formula  space group  system  method  remark  result
Cd2HgZnS4  #115  substitutional P impurity at the S site (P(S)) (next to 2 Cd and 2 Hg), 1 in every 16 substituted  PBEsol  -  substitution energy E_sub 1.7 eV
SrCa2ZnO4  Cmcm  Hg substituting for Zn, 1 in 4  HSE06  -  calculated width of the largest electronic gap close to EF 3.631 eV; calculated HOMO-LUMO gap 3.631 eV
(10-10) WRh5 surface  #189  12.2 Å thin film  r2SCAN  -  mean distance to the closest neighbouring atom 2.634 angstrom; geometric slab thickness excluding atomic radii 10.84 angstrom; shortest nearest-neighbor distance 2.571 angstrom
(010) TlFeBr3 surface  #62  7.6 Å thin film  TM  -  ionisation energy 4.9 eV
Ba3Zr2TaO9  #164  neutral O vacancy (V(O)) (next to 2 Zr), 30-atom simulation cell, with respect to the elemental phases  HSE06  doubtful: it includes the strain energy of another functional's geometry  formation enthalpy 6.7 eV
(010) V4Cr3 surface  #8  5.8 Å thin film  BLYP  -  average DOS within approximately ±0.2 eV of the Fermi level 1.485 states/eV per atom
(010) FeSeS surface  #14  5.5 Å thin film  PBEsol  -  work function Φ 5.1 eV
ordered K0.2Na0.8I  #71  substitutional Sr impurity at the K site (Sr(K)), 1 in every 5 substituted  r2SCAN  -  calculated width of the largest electronic gap close to EF 4.277 eV; calculated HOMO-LUMO gap 0.000 eV